First-principles data

r2SCAN+rVV10 gives MoCl5 adsorbed on a full inhibitor layer of phenol (bound by phenol → C6H5O* + ½ H2; 2.6 per nm²), less one molecule per cell, on pristine Mo(110) (1.54 nm² cell) a shortest distance from the molecule's Mo to the surface's Mo of 2.63 Å, a shortest distance from the molecule's Cl to the surface's Mo of 2.45 Å, a height of the precursor's Mo above the undisturbed layer's top heavy atom of 0.0 Å and a net Bader charge of the adsorbed molecule of -1.72 e.